First-principles data

amorphous Si₀.₈₃Zr₀.₁₇O₁.₅₅₆N₀.₂₉₆ by r2SCAN+rVV10 (remark: a learned potential made the glass; this method failed its lab check; its conductivities tend to be low) => Allen-Feldman thermal conductivity (100 K) 0.399 W/(m K), Allen-Feldman thermal conductivity (150 K) 0.560 W/(m K), Allen-Feldman thermal conductivity (200 K) 0.673 W/(m K), Allen-Feldman thermal conductivity (250 K) 0.755 W/(m K), Allen-Feldman thermal conductivity (400 K) 0.906 W/(m K), Allen-Feldman thermal conductivity (500 K) 0.961 W/(m K)
amorphous 43.9La₂O₃·56.1HfO₂ by r2SCAN+rVV10 (remark: a learned potential made the glass; this method failed its lab check; its conductivities tend to be low) => Allen-Feldman thermal conductivity (600 K) 0.829 W/(m K)
amorphous Zr₀.₅₁Si₀.₄₉O₁.₁₅N₀.₅₆₇ by r2SCAN+rVV10 (remark: a learned potential made the glass; this method failed its lab check; its conductivities tend to be low) => Allen-Feldman thermal conductivity (100 K) 0.414 W/(m K), Allen-Feldman thermal conductivity (150 K) 0.588 W/(m K), Allen-Feldman thermal conductivity (200 K) 0.715 W/(m K), Allen-Feldman thermal conductivity (250 K) 0.808 W/(m K), Allen-Feldman thermal conductivity (400 K) 0.969 W/(m K), Allen-Feldman thermal conductivity (500 K) 1.02 W/(m K)
amorphous 76.5TiO₂·14.8Nb₂O₅·8.6La₂O₃ by r2SCAN+rVV10 (remark: a learned potential made the glass; this method failed its lab check; its conductivities tend to be low) => Allen-Feldman thermal conductivity (100 K) 0.455 W/(m K), Allen-Feldman thermal conductivity (150 K) 0.654 W/(m K), Allen-Feldman thermal conductivity (200 K) 0.800 W/(m K), Allen-Feldman thermal conductivity (250 K) 0.904 W/(m K), Allen-Feldman thermal conductivity (400 K) 1.07 W/(m K), Allen-Feldman thermal conductivity (500 K) 1.13 W/(m K)
amorphous Ge₃₆Se₁₄S₅₀ by r2SCAN+rVV10 (remark: a learned potential made the glass; this method failed its lab check; its conductivities tend to be low) => Allen-Feldman thermal conductivity (600 K) 0.218 W/(m K)
amorphous 55HfO₂·45TiO₂ by r2SCAN+rVV10 (remark: a learned potential made the glass; this method failed its lab check; its conductivities tend to be low) => Allen-Feldman thermal conductivity (100 K) 0.407 W/(m K), Allen-Feldman thermal conductivity (150 K) 0.584 W/(m K), Allen-Feldman thermal conductivity (200 K) 0.722 W/(m K), Allen-Feldman thermal conductivity (250 K) 0.823 W/(m K), Allen-Feldman thermal conductivity (400 K) 0.990 W/(m K), Allen-Feldman thermal conductivity (500 K) 1.04 W/(m K)
amorphous Sb₁₇Te₄₇Se₃₆ by r2SCAN+rVV10 (remark: a learned potential made the glass; this method failed its lab check; its conductivities tend to be low) => Allen-Feldman thermal conductivity (100 K) 0.142 W/(m K), Allen-Feldman thermal conductivity (150 K) 0.148 W/(m K), Allen-Feldman thermal conductivity (200 K) 0.150 W/(m K), Allen-Feldman thermal conductivity (250 K) 0.151 W/(m K), Allen-Feldman thermal conductivity (400 K) 0.152 W/(m K), Allen-Feldman thermal conductivity (500 K) 0.152 W/(m K)
amorphous 93.6SiO₂·6.4P₂O₅ by r2SCAN+rVV10 (remark: a learned potential made the glass; this method failed its lab check; its conductivities tend to be low) => Allen-Feldman thermal conductivity (100 K) 0.468 W/(m K), Allen-Feldman thermal conductivity (150 K) 0.650 W/(m K), Allen-Feldman thermal conductivity (200 K) 0.777 W/(m K), Allen-Feldman thermal conductivity (250 K) 0.870 W/(m K), Allen-Feldman thermal conductivity (400 K) 1.04 W/(m K), Allen-Feldman thermal conductivity (500 K) 1.10 W/(m K)
amorphous Si₅₅N₂₂O₆H₁₇ (ρ = 2.617 g/cm³) by r2SCAN+rVV10 (remark: a learned potential made the glass; this method failed its lab check; its conductivities tend to be low) => Allen-Feldman thermal conductivity (600 K) 0.927 W/(m K)
amorphous 58.1HfO₂·16.3Al₂O₃·25.6SiO₂ by r2SCAN+rVV10 (remark: a learned potential made the glass; this method failed its lab check; its conductivities tend to be low) => Allen-Feldman thermal conductivity (600 K) 0.891 W/(m K)
amorphous 66.7SiO₂·20K₂O·13.3Na₂O by r2SCAN+rVV10 (remark: a learned potential made the glass; this method failed its lab check; its conductivities tend to be low) => Allen-Feldman thermal conductivity (600 K) 0.707 W/(m K)
amorphous Hf39Zr36La25 oxynitride with 40% N by r2SCAN+rVV10 (remark: a learned potential made the glass; this method failed its lab check; its conductivities tend to be low) => Allen-Feldman thermal conductivity (600 K) 0.896 W/(m K)
amorphous Si88Ti12 oxide by r2SCAN+rVV10 (remark: a learned potential made the glass; the cells have voids; this method failed its lab check; its conductivities tend to be low) => Allen-Feldman thermal conductivity (600 K) 1.09 W/(m K)
amorphous La64Ti36 oxide by r2SCAN+rVV10 (remark: a learned potential made the glass; this method failed its lab check; its conductivities tend to be low) => Allen-Feldman thermal conductivity (600 K) 0.880 W/(m K)
amorphous Si₁₀C₅₈H₃₂ (at.%, ρ = 2.470 g/cm³) by r2SCAN+rVV10 (remark: a learned potential made the glass; the glass is under strong stress; this method failed its lab check; its conductivities tend to be low) => Allen-Feldman thermal conductivity (100 K) 0.393 W/(m K), Allen-Feldman thermal conductivity (150 K) 0.648 W/(m K), Allen-Feldman thermal conductivity (200 K) 0.863 W/(m K), Allen-Feldman thermal conductivity (250 K) 1.04 W/(m K), Allen-Feldman thermal conductivity (400 K) 1.38 W/(m K), Allen-Feldman thermal conductivity (500 K) 1.51 W/(m K)
amorphous Ta₂₈.₅₇O₇₁.₄₃ by r2SCAN+rVV10 (remark: a learned potential made the glass; this method failed its lab check; its conductivities tend to be low) => Allen-Feldman thermal conductivity (100 K) 0.360 W/(m K), Allen-Feldman thermal conductivity (150 K) 0.482 W/(m K), Allen-Feldman thermal conductivity (200 K) 0.571 W/(m K), Allen-Feldman thermal conductivity (250 K) 0.636 W/(m K), Allen-Feldman thermal conductivity (400 K) 0.750 W/(m K), Allen-Feldman thermal conductivity (500 K) 0.789 W/(m K)
amorphous 53Al₂O₃·17.9Y₂O₃·29.1HfO₂ by r2SCAN+rVV10 (remark: a learned potential made the glass; this method failed its lab check; its conductivities tend to be low) => Allen-Feldman thermal conductivity (100 K) 0.422 W/(m K), Allen-Feldman thermal conductivity (150 K) 0.628 W/(m K), Allen-Feldman thermal conductivity (200 K) 0.787 W/(m K), Allen-Feldman thermal conductivity (250 K) 0.905 W/(m K), Allen-Feldman thermal conductivity (400 K) 1.10 W/(m K), Allen-Feldman thermal conductivity (500 K) 1.17 W/(m K)
amorphous 75HfO₂·25La₂O₃ by r2SCAN+rVV10 (remark: a learned potential made the glass; this method failed its lab check; its conductivities tend to be low) => Allen-Feldman thermal conductivity (100 K) 0.401 W/(m K), Allen-Feldman thermal conductivity (150 K) 0.537 W/(m K), Allen-Feldman thermal conductivity (200 K) 0.636 W/(m K), Allen-Feldman thermal conductivity (250 K) 0.704 W/(m K), Allen-Feldman thermal conductivity (400 K) 0.809 W/(m K), Allen-Feldman thermal conductivity (500 K) 0.840 W/(m K)
amorphous 41.8La₂O₃·58.2SiO₂ by r2SCAN+rVV10 (remark: a learned potential made the glass; this method failed its lab check; its conductivities tend to be low) => Allen-Feldman thermal conductivity (600 K) 0.720 W/(m K)
amorphous Ge₂₀As₄₄Se₃₆ by r2SCAN+rVV10 (remark: a learned potential made the glass; this method failed its lab check; its conductivities tend to be low) => Allen-Feldman thermal conductivity (600 K) 0.159 W/(m K)
amorphous 52.9ZrO₂·19.1La₂O₃·16.9Nb₂O₅·11Y₂O₃ by r2SCAN+rVV10 (remark: a learned potential made the glass; this method failed its lab check; its conductivities tend to be low) => Allen-Feldman thermal conductivity (600 K) 0.994 W/(m K)
amorphous Si₁₄C₈₆ (ρ = 2.737 g/cm³) by r2SCAN+rVV10 (remark: a learned potential made the glass; this method failed its lab check; its conductivities tend to be low) => Allen-Feldman thermal conductivity (100 K) 0.444 W/(m K), Allen-Feldman thermal conductivity (150 K) 0.763 W/(m K), Allen-Feldman thermal conductivity (200 K) 1.05 W/(m K), Allen-Feldman thermal conductivity (250 K) 1.29 W/(m K), Allen-Feldman thermal conductivity (400 K) 1.76 W/(m K), Allen-Feldman thermal conductivity (500 K) 1.94 W/(m K)
amorphous As12Te50Se38 by r2SCAN+rVV10 (remark: a learned potential made the glass; this method failed its lab check; its conductivities tend to be low) => Allen-Feldman thermal conductivity (100 K) 0.129 W/(m K), Allen-Feldman thermal conductivity (150 K) 0.133 W/(m K), Allen-Feldman thermal conductivity (200 K) 0.135 W/(m K), Allen-Feldman thermal conductivity (250 K) 0.136 W/(m K), Allen-Feldman thermal conductivity (400 K) 0.137 W/(m K), Allen-Feldman thermal conductivity (500 K) 0.137 W/(m K)
amorphous Hf74Mg19Al7 oxide by r2SCAN+rVV10 (remark: a learned potential made the glass; this method failed its lab check; its conductivities tend to be low) => Allen-Feldman thermal conductivity (600 K) 1.01 W/(m K)
amorphous 38.4In₂O₃·40SnO₂·14.4Ga₂O₃·7.2Al₂O₃ by r2SCAN+rVV10 (remark: a learned potential made the glass; this method failed its lab check; its conductivities tend to be low) => Allen-Feldman thermal conductivity (100 K) 0.430 W/(m K), Allen-Feldman thermal conductivity (150 K) 0.569 W/(m K), Allen-Feldman thermal conductivity (200 K) 0.667 W/(m K), Allen-Feldman thermal conductivity (250 K) 0.735 W/(m K), Allen-Feldman thermal conductivity (400 K) 0.842 W/(m K), Allen-Feldman thermal conductivity (500 K) 0.874 W/(m K)
amorphous 52Ta₂O₅·48Al₂O₃ by r2SCAN+rVV10 (remark: a learned potential made the glass; this method failed its lab check; its conductivities tend to be low) => Allen-Feldman thermal conductivity (600 K) 0.933 W/(m K)
amorphous Ge₇As₂₅Sb₆Te₆₂ by r2SCAN+rVV10 (remark: a learned potential made the glass; this method failed its lab check; its conductivities tend to be low) => Allen-Feldman thermal conductivity (100 K) 0.128 W/(m K), Allen-Feldman thermal conductivity (150 K) 0.132 W/(m K), Allen-Feldman thermal conductivity (200 K) 0.134 W/(m K), Allen-Feldman thermal conductivity (250 K) 0.135 W/(m K), Allen-Feldman thermal conductivity (400 K) 0.136 W/(m K), Allen-Feldman thermal conductivity (500 K) 0.136 W/(m K)
amorphous 35.1Ta₂O₅·37.8SiO₂·27HfO₂ by r2SCAN+rVV10 (remark: a learned potential made the glass; this method failed its lab check; its conductivities tend to be low) => Allen-Feldman thermal conductivity (600 K) 0.743 W/(m K)
amorphous Si₀.₉Zr₀.₁O₀.₃₄₈N₁.₁₀₁ by r2SCAN+rVV10 (remark: a learned potential made the glass; this method failed its lab check; its conductivities tend to be low) => Allen-Feldman thermal conductivity (600 K) 1.48 W/(m K)
amorphous 33.3In₂O₃·40MgO·26.7WO₃ by r2SCAN+rVV10 (remark: a learned potential made the glass; this method failed its lab check; its conductivities tend to be low) => Allen-Feldman thermal conductivity (100 K) 0.376 W/(m K), Allen-Feldman thermal conductivity (150 K) 0.504 W/(m K), Allen-Feldman thermal conductivity (200 K) 0.593 W/(m K), Allen-Feldman thermal conductivity (250 K) 0.654 W/(m K), Allen-Feldman thermal conductivity (400 K) 0.749 W/(m K), Allen-Feldman thermal conductivity (500 K) 0.778 W/(m K)
amorphous Si₈₅C₁₅ (ρ = 2.364 g/cm³) by r2SCAN+rVV10 (remark: a learned potential made the glass; this method failed its lab check; its conductivities tend to be low) => Allen-Feldman thermal conductivity (100 K) 0.398 W/(m K), Allen-Feldman thermal conductivity (150 K) 0.540 W/(m K), Allen-Feldman thermal conductivity (200 K) 0.624 W/(m K), Allen-Feldman thermal conductivity (250 K) 0.674 W/(m K), Allen-Feldman thermal conductivity (400 K) 0.741 W/(m K), Allen-Feldman thermal conductivity (500 K) 0.759 W/(m K)
amorphous C65Si17N11H7 at 2.891 g/cm³ by r2SCAN+rVV10 (remark: a learned potential made the glass; the alloy has partly unmixed; this method failed its lab check; its conductivities tend to be low) => Allen-Feldman thermal conductivity (100 K) 0.449 W/(m K), Allen-Feldman thermal conductivity (150 K) 0.779 W/(m K), Allen-Feldman thermal conductivity (200 K) 1.07 W/(m K), Allen-Feldman thermal conductivity (250 K) 1.30 W/(m K), Allen-Feldman thermal conductivity (400 K) 1.74 W/(m K), Allen-Feldman thermal conductivity (500 K) 1.90 W/(m K)